Computed values

Compound  Space group  System  Functional  Remark  Result  observed
CrB-type CaSi  -  (001) facet, film thickness 15.6 Å  PBE  -  surface formation energy 0.74 J/m^2  -
CdS  P6_3/mmc, hexagonal  (11-20) facet, film thickness 11.5 Å  LDA  -  valence band maximum below the vacuum level 6.33 eV  CdS (P63mc): ionisation energy = 7.21 eV
zinc-blende AlN  -  -  MACE-MPA-0+D3(BJ) (machine-learned potential)  -  E_f -1.54 eV/atom  AlN (P63mc): formation enthalpy = -76.1 kcal/mol (298 K, dissociation pressure)
TaWO4  I41md  (110) surface, 7.4 Å film  PBEsol  -  density of states within about 0.2 eV of the Fermi energy 0.233 states/eV per atom  -
Mg3ZnO4  Pm-3m, cubic  Ag replacing Zn, site fraction 1/4  PBE  doubtful  total spin magnetic moment of the cell 0.408 μ_B; largest single-site spin moment (m_max) 0.133 μ_B  -
HfTiNbN3  Imm2, orthorhombic  -  MACE-MPA-0 (machine-learned potential)  -  wavenumber of the lowest-lying optical phonon at the Brillouin zone centre (negative if imaginary) 71.16 cm^-1  -
Mo2SSe3  P3m1, trigonal  neutral S self-interstitial, supercell size: 24 atoms, reference: pure elements  MS2  doubtful: it includes the strain energy of another functional's geometry  defect formation enthalpy ΔHf 2.51 eV  -
Ge2BiSb3Te8  Pm  -  rev-vdW-DF2  -  average layer-to-layer distance 13.78 Å  -